MgSc2SiO6 [R-3, No. 148] by DFT-PBEsol => ΔE_f -3.18 eV/atom
barium calcium bismuth fluoride (BaCaBiF) [P4/nmm, No. 129] by BLYP (remark: doubtful: it includes the strain energy of another functional's geometry) => ΔE_f -2.09 eV/atom
indium mercury telluride (In2HgTe2) [P2_1/m, No. 11] by DFT-HSE06 (remark: doubtful: it includes the strain energy of another functional's geometry) => ΔE_f -0.24 eV/atom
Ta-Nb-W-Co compound TaNbW2Co8 [P3m1, No. 156] by DFT-PBEsol => ΔE_f -0.13 eV/atom
VW2Pd12 [I4/m] by DFT-r2SCAN => ΔE_f -0.12 eV/atom
potassium samarium sulfide (KSmS2) [R-3m, No. 166] by DFT-r2SCAN => ΔE_f -2.01 eV/atom
In2Ga5PAs6 [R3m, No. 160] by DFT (LDA) (remark: doubtful: it includes the strain energy of another functional's geometry) => ΔE_f -0.27 eV/atom
scandium silver oxide (ScAg2O4) [I4_1/a, No. 88] by DFT-r2SCAN => ΔE_f -1.42 eV/atom
TaS2 (tantalum disulphide) [P4_2/mnm, No. 136] by RPA@r2SCAN => ΔE_f -1.07 eV/atom [measured: TaS2 (hexagonal): formation enthalpy = -354 kJ/mol (298 K)]
Pd-Ni compound PdNi2 [C2/m, No. 12] by PET-OMat-S (machine-learned potential) => ΔE_f 0.03 eV/atom
ordered Sn0.75Si0.25 [Pmma, No. 51] by r2SCAN+rVV10 (remark: doubtful: it includes the strain energy of another functional's geometry) => ΔE_f 0.11 eV/atom
potassium gold hafnium telluride (K2Au2HfTe4) [C222, No. 21] by DFT-PBEsol => ΔE_f -0.60 eV/atom
TiCr6Ge6 [P6/mmm] by DFT-PBEsol => ΔE_f -0.20 eV/atom
NbTe4 (niobium tetratelluride) [P4/mcc, No. 124] by rVV10 (remark: doubtful: it includes the strain energy of another functional's geometry) => ΔE_f -0.23 eV/atom
BaTeP2O8 [C2/m, No. 12] by DFT-HSE06 => ΔE_f -2.26 eV/atom
Pd6SbTe2 [I4mm] by TM (remark: doubtful: it includes the strain energy of another functional's geometry) => ΔE_f -0.40 eV/atom